Calculations on a silicon–oxygen defect pair (Si_Al–O_N) in wurtzite AlN (P6_3mc, no. 186) (q = -1, S = 1/2, approximate Cs symmetry) with PBEsol on HSE06 geometries yield a net unpaired spin on all aluminum atoms combined of 0.42 electrons, a net unpaired spin on all nitrogen atoms combined of 0.30 electrons, a net unpaired spin on all oxygen atoms combined of 0.02 electrons and a net unpaired spin on all silicon atoms combined of 0.25 electrons.